Calculated properties

1. Sn2CaRb3Cl9 (P-3m1, trigonal): r2SCAN+rVV10 mean Bader basin volume V_Bader of Rb 33.4 Å3, mean Bader basin volume V_Bader of Ca 12.5 Å3, mean Bader basin volume V_Bader of Sn 20.6 Å3, mean Bader basin volume V_Bader of Cl 36.5 Å3